Calculated properties

Compound	Space group	Theory	Remark	Dilute-limit defect resistivity per at.% of excess Ca, compensated by vacancies on the Si 6c site whose nearest neighbour is Si, 2.38 Å away [micro-ohm cm]	Vacancy resistivity per at.% of Si in excess of stoichiometry, dilute limit, for vacant Ca sites [micro-ohm cm]
rhombohedral calcium disilicide (CaSi2)	#166	RPBE + defect scattering theory	not checked against measurements	249	51.3